Computed values

rhombohedral Cr$_3$Fe$_2$Se$_8$ [R3m, no. 160] was studied in optB88-vdW, where its energy of formation equals -0.4 eV/atom.
Within DFT (r2SCAN), orthorhombic NiLaCd$_2$ [Cmcm, no. 63] (uniaxially strained by -0.75% along [010]) is found to have a volume of 22 Å³/atom.
Within DFT (LDA), monoclinic InB$_3$N$_3$Sb [Cm, no. 8] is found to have a density of states within about 0.2 eV of the Fermi level of 0.185 states/eV per atom.
orthorhombic Hg$_3$Pb$_2$SeTe$_4$ [Immm, no. 71] was studied in hybrid DFT (HSE06) (remark: doubtful: it includes the strain energy of another functional's geometry), where its energy of formation equals -0.2 eV/atom.
Within DFT (r2SCAN), tetragonal SnCuNi [I4mm, no. 107] (P = 8 GPa) is found to have a density of states within about 0.2 eV of the Fermi level of 0.361 states/eV per atom and a mean Fermi velocity of 7.541 10⁵ m/s.
Within optB88-vdW, tetragonal Ru$_3$Nb [I4/mmm, no. 139] (uniaxially strained by -3.6% along [001]) is found to have a computed band gap of 0.0 eV. In experiments on unstrained Ru3Nb (phase not stated), the band gap is 0 eV (a metal, no gap).
ZnTlGaSe2Te2 [C2] was studied in TASK, where its mean electron mass equals 0.22 m_e.
orthorhombic CuLaBaS$_3$ [Cmcm, no. 63] was studied in DFT-PBEsol, where its volume equals 24 Å³/atom.
BaRu2SiP [I4mm] (-3% uniaxial strain along [001], other dimensions held) was studied in CHGNet 0.3.0 (machine-learned potential), where its energy relative to the unstrained cell equals 3.680 meV/atom and its uniaxial stress, positive in tension equals -1.936 GPa.
Within hybrid DFT (HSE06), PbHg4S5 [I4/mmm] (on the lattice of PbCd4S5) is found to have a computed band gap of 0.0 eV.
tetragonal MnPb$_4$Se$_4$Te [I$\bar{4}$, no. 82] was studied in PET-OMat-S (machine-learned potential), where its bulk modulus equals 32 GPa.
Within hybrid DFT (HSE06), monoclinic Cd$_2$Ag$_4$SiGeSe$_4$Te$_4$ [C2, no. 5] is found to have a mean distance from the Cd site to its 4 nearest neighbours of 2.749 Å.